DFT results

| formula | space group | theory | total (electronic + ionic) dielectric constant |
|---|---|---|---|
| trigonal Zn2BaF6 | P-31m | r²SCAN | 8.8 |